Computed values

Within HSE06, on the structure from r2SCAN, MnMg3S4 (P-43m) is found to have an electronic permittivity of 3.98.

Within r²SCAN, Bi2WO6 (bismuth tungstate) (Aea2) is found to have an electronic permittivity of 5.66, a lowest optical vibration at Γ of -32 cm⁻¹ and a highest vibration at Γ, with the longitudinal shift of 989 cm⁻¹.